Task: estimate the hybrid DFT (HSE06) result for a bismuth substitutional paired with a carbon substitutional (Bi$_{Ge}$–C$_{Ge}$) in diamond-cubic germanium (Fd$\bar{3}$m, no. 227) (at the measured lattice, charge 0, spin 1/2, about C3v symmetry, nucleus: Bi with 1 C at 2.56 Å and 3 Ge at 2.71 to 2.72 Å, part of the defect, 2.56 Å from the atom with the most spin) (remark: the isotropic part lacks core polarization).
Answer: ²⁰⁹Bi hyperfine coupling, principal component smallest in absolute value 7664 MHz, ²⁰⁹Bi hyperfine tensor eigenvalue middle in magnitude 7688 MHz and largest-magnitude principal value of the ²⁰⁹Bi hyperfine tensor 7688 MHz

Task: estimate the hybrid DFT (HSE06) result for Bi on La's site in hexagonal La2O3 (P-3m1) (charge +1, spin 1/2, about C3v symmetry, nucleus: Bi with 4 O at 2.13 to 2.14 Å, part of the defect, 2.13 Å from the atom with the most spin) (remark: this charge is never the stable one; the isotropic part lacks core polarization).
Answer: ²⁰⁹Bi hyperfine coupling, principal component smallest in absolute value 16533 MHz, ²⁰⁹Bi hyperfine tensor eigenvalue middle in magnitude 16533 MHz and largest-magnitude principal value of the ²⁰⁹Bi hyperfine tensor 17016 MHz